Computed values

Within DFT-r2SCAN, cubic YOs (Pm3̄m) is found to have a magnetic moment of 0.00 μB per atom. Within r²SCAN+rVV10, monoclinic NaTlPbO₂ (C2/m) is found to have a magnetic moment of 0.00 μB per atom. Within DFT-PBE, monoclinic Re₂SbO₆ (C2/c) is found to have a magnetic moment of 0.00 μB per atom. Within DFT-r2SCAN, Mg2SeI2 (Ibam) is found to have a magnetic moment of 0.00 μB per atom. Within DFT-PBE, Sc2As (P4/nmm) is found to have a magnetic moment of 0.00 μB per atom. gamma′-Co₃Al was studied in DFT-r2SCAN, where its magnetic moment equals 1.14 μB per atom. Within r²SCANh, monoclinic MnF₃ (C2/m) is found to have a magnetic moment of 0.00 μB per atom. trigonal LiV₃S₄ (P3̄m1) was studied in DFT-r2SCAN, where its magnetic moment equals 0.00 μB per atom. Within r²SCAN+rVV10, tetragonal CsRb₂PdF₅ (P4/mbm) is found to have a magnetic moment of 0.00 μB per atom. Within r²SCAN+rVV10, orthorhombic BaAl₂Se₄ (Ama2) is found to have a magnetic moment of 0.00 μB per atom. triclinic Cr₂H(NH₂)₅ (P1) was studied in DFT-r2SCAN, where its magnetic moment equals 0.00 μB per atom. HgAu2SiSe4 (I222) was studied in r²SCAN+rVV10, where its magnetic moment equals 0.00 μB per atom. Within r²SCAN+U, monoclinic Ag₅Ni₂Sb₂O₁₀ (C2/m) is found to have a magnetic moment of 0.00 μB per atom. NiAs-type CuSn (P63/mmc) was studied in r²SCAN+rVV10, where its magnetic moment equals 0.00 μB per atom. Within DFT-r2SCAN, tetragonal AlTaO₄ (I4₁md) is found to have a magnetic moment of 0.00 μB per atom. trigonal BaWO₄ (P3₁21) was studied in DFT-PBE, where its magnetic moment equals 0.00 μB per atom. monoclinic Hf₃Ta₂O₁₁ (P2₁/c) was studied in DFT-HSE06, where its magnetic moment equals 0.00 μB per atom. hexagonal CaRuRhZn₃ (P6/mmm) was studied in DFT-r2SCAN, where its magnetic moment equals 0.00 μB per atom. Within r²SCAN+rVV10, monoclinic Cs₂ZrCl₄F₂ (C2/m) is found to have a magnetic moment of 0.00 μB per atom. Within DFT-r2SCAN, tetragonal KNa₂NbO₄ (I4̄2m) is found to have a magnetic moment of 0.00 μB per atom. Within DFT-r2SCAN, hexagonal Sr₂Sb (P6̄2m) is found to have a magnetic moment of 0.33 μB per atom. tetragonal SmZrSb (I4/mmm) was studied in DFT-r2SCAN (remark: 4f moments left out; the magnetic order is undecided), where its magnetic moment equals 0.17 μB per atom. Within DFT-r2SCAN, CsRbNiAs2 (Cmcm) is found to have a magnetic moment of 0.00 μB per atom. Within DFT-PBE, Na2TiAs2 (Ibam) is found to have a magnetic moment of 0.00 μB per atom. orthorhombic ScPtSi (Pnma) was studied in DFT-r2SCAN, where its magnetic moment equals 0.00 μB per atom. Cs2Li3I5 (Immm) was studied in r²SCAN+rVV10, where its magnetic moment equals 0.00 μB per atom. Within DFT-PBE, HfSiO4 (Cmcm) is found to have a magnetic moment of 0.00 μB per atom. tetragonal Mn₂Be₂Al (I4/mmm) was studied in DFT-r2SCAN, where its magnetic moment equals 0.00 μB per atom. monoclinic CaFe₂SiO₆ (C2) was studied in DFT-r2SCAN, where its magnetic moment equals 0.00 μB per atom. tetragonal YPt₂Al₂ (P4/nmm) was studied in DFT-r2SCAN, where its magnetic moment equals 0.00 μB per atom. triclinic CdCrO₃(SO₄) (P1̄) was studied in DFT-r2SCAN, where its magnetic moment equals 0.00 μB per atom. tetragonal Ca₃Mg₂Si₂B₁₂ (I4/mmm) was studied in DFT-r2SCAN, where its magnetic moment equals 0.00 μB per atom.